r²SCAN predicts that Co₄NiIn₅ (P4/mmm) has a mean density of states in a window of roughly ±0.2 eV centred on E_F of 0.537 states/eV per atom, a degree of spin polarisation around E_F of -25.88 % and a maximum site-projected spin moment of 1.046 Bohr magnetons. HSE06 gives the MgY₂Ag(110) surface (P4/mmm) (7.8 Å film) an E_vac − E_F of 3.5 eV. PBEsol predicts that the (110) surface of CsPSSe2 (Immm) (5.7 Å film) has an electron affinity (EA) of 3.4 eV. PBEsol gives the VRu₄Ge₃(100) surface (I4/mmm) (4.2 Å film) a net spin moment of 0.0 μB/atom. PBEsol gives the (100) surface of Pd6CuAl2 (Fmmm) (8.0 Å film) a surface energy of 1.8 J/m². In the lab, Be2Re (P63/mmc) shows a = 4.354, c = 7.101 Å (MgZn2 type) and a density of 11.632 g/cm³ (X-ray density). PBEsol gives C14 Be₂Re a unit cell dimension a of 4.345 Å, a unit cell dimension c of 7.091 Å, a density ρ of 11.70 g cm⁻³, an average nearest-neighbour interatomic distance of 2.281 Å and a shortest nearest-neighbor distance of 2.145 Å. EAM (force field) predicts that the Ta₂WCu(110) surface (P4/mmm) (9.2 Å film) has a surface energy of 2.2 J/m². r²SCAN+SOC predicts that As_S in CuAu-ordered CuInS₂ (P-4m2) (1 in 16) (remark: doubtful: it includes the strain energy of another functional's geometry) has an energy of substitution of 1.4 eV. HSE06 predicts that Sc_Ti in HfTiMoSi₆ (P2) (1 in 4) has a mean density of states in a window of roughly ±0.4 eV centred on E_F of 0.226 states/eV per atom. Experimentally, undoped LiTaO3 (R3c) has a band gap of 4.7 eV. DD-r²SCANH predicts that Be_Li in ferroelectric LiTaO₃ (R3c) (1 in 8) (remark: doubtful: the k-mesh, or the interpolation on it, may be too coarse) has a calculated largest energy gap near the Fermi level of 4.865 eV, a net magnetic moment of the simulation cell (spin only) of 1 Bohr magnetons and a maximum site-projected spin moment of 0.161 Bohr magnetons. rev-vdW-DF2 gives the Ge₃SSeTe(010) surface (Cm) (7.9 Å film) an E_vac − E_VBM of 5.0 eV. PBEsol predicts that Rb₂TcCl₆ (Fm-3m) has a mean density of states in a window of roughly ±0.4 eV centred on E_F of 0.845 states/eV per atom. r²SCAN+D3(BJ)+SOC gives Bi substituting for Se (site 3 of 5) in NbMo3S3Se5 (Cm) (1 in 10) a mean density of states in a window of roughly ±0.4 eV centred on E_F of 0.409 states/eV per atom. r²SCAN gives the Ge₂Si₅C(010) surface (Cm) (3.7 Å film) an E_vac − E_VBM of 4.9 eV. HSE06 predicts that the Pt₄Au(101) surface (I4/m) (10.0 Å film) (remark: doubtful: it includes the strain energy of another functional's geometry) has a surface energy of 1.9 J/m². PBEsol gives the Sr₂ZnPAs(100) surface (Cmc2₁) (4.2 Å film) a surface energy of 0.8 J/m².